Calculated properties

Calculations on an Al atom (bonded to 3 O at 1.78 to 1.79 Å and 2 F at 1.88 to 1.92 Å; bonded to the added F; 3.6 Å into the amorphous Al2O3 from the interface) at an O vacancy with added 2 F (charge 0; 2.3 Å into the amorphous Al2O3 from the interface) in a stack of a-Al2O3 on a-InGaZnO4 with HSE06 (remark: one small model of the interface) yield a ground-state Al partial charge from intrinsic atomic orbitals of 1.38 e. Calculations on an Al atom (bonded to 5 O at 1.83 to 1.95 Å and 1 F at 2.10 Å; bonded to the added F; 2.3 Å into the amorphous Al2O3 from the interface) at a Ga dangling bond (backed by two As and one O) with added F (charge 0; at the interface) in a stack of Al2O3 on cation-terminated In0.5Ga0.5As(001) with HSE06 (remark: one small model of the interface; the alloy is an ordered stand-in) yield a ground-state Al partial charge from intrinsic atomic orbitals of 1.31 e.